| formula | symmetry | functional | formation energy from the elements [eV per atom] |
|---|---|---|---|
| tetragonal NaTlTe₂ | #122 | r2SCAN+rVV10 | -0.47 |
| monoclinic ordered KMg₂BiTe₀.₅Se₀.₅ | #4 | r2SCAN+rVV10 | -0.87 |
| trigonal Y₄Mg₃In₁₄Sn₃N₂₄ | #143 | r2SCAN | -0.43 |
| Cs2CuO2 | Immm | r2SCAN+U | -1.14 |
| orthorhombic LiGaAlAsTe₂ | #36 | r2SCAN+rVV10 | -0.66 |
| cubic TaWRe₂ | #225 | r2SCAN | -0.22 |
| cubic ordered K₀.₇₅Na₀.₂₅TaO₃ | #229 | r2SCAN | -2.91 |
| B1 ThSb | - | r2SCAN | -1.09 |
| Nd2Cr3O12 | Pba2 | r2SCAN+U | -2.39 |
| orthorhombic Ba₃MgCd₅As₆ | #62 | HSE06+D3 | -0.80 |
| trigonal CeHfAsO₆ | #149 | r2SCAN | -2.82 |
| triclinic AgMgF₅ | #2 | r2SCAN | -2.29 |